Simulation summary

With r²SCAN+rVV10, we obtain for rhombohedral Zr2HfB6 (space group R-3m, No. 166) a net magnetic moment μ of 0.00 μB/atom.